DFT results

scalar-relativistic MP2 run on isolated neutral C–Ga diatomic system, lowest electronic state found, relative to the separated-atom limit (remark: not checked against measurements) finished: two-body interaction energy at 1.5 Å separation = 0.112 eV, two-body interaction energy at 1.6 Å separation = -1.385 eV